Calculations on Na₂UO₄ [Pbam, no. 55] ([010], [100] shear strain component = +4.5%) with DFT-LDA yield a reciprocal of the direction-averaged inverse hole effective mass of 3.498 m_e, an E_strain of 2.475 meV atom⁻¹ and a shearing stress (τ) of 1.347 GPa.

Calculations on RbTlCu4Cl4I2 [Pm] with r2SCAN meta-GGA (remark: doubtful: two programs disagree under PBEsol) yield a reciprocal of the direction-averaged inverse hole effective mass of 5.920 m_e.

With r2SCAN meta-GGA, we obtain for B₆NP₅ [Pmm2, no. 25] a reciprocal of the direction-averaged inverse hole effective mass of 0.280 m_e and a 50th-percentile optical transition energy of 6.672 eV.

Calculations on C₄H₁₀N₂O₄ [Pccn, no. 56] (biaxial ε∥ = -2%, (010) plane) with HSE06+D3(BJ) (remark: doubtful) yield a reciprocal of the direction-averaged inverse hole effective mass of 7.229 m_e.

With HSEsol+SOC, we obtain for Ba2Si3O8 [P21] (remark: doubtful) a reciprocal of the direction-averaged inverse hole effective mass of 4.922 m_e.

With DFT (PBEsol), we obtain for Ba3MgTa2O9 [P-3m1] (at 6 GPa) (remark: doubtful) a reciprocal of the direction-averaged inverse hole effective mass of 1.227 m_e.

With r2SCAN+D3(BJ), we obtain for Hf₄SnS₉Se [P3m1, no. 156] (under 8 GPa) a reciprocal of the direction-averaged inverse hole effective mass of 0.364 m_e.

Calculations on HfZr₃O₈ [P1, no. 1] (biaxial ε∥ = +0.75%, (001) plane) with r2SCAN+rVV10 yield a reciprocal of the direction-averaged inverse hole effective mass of 1.842 m_e.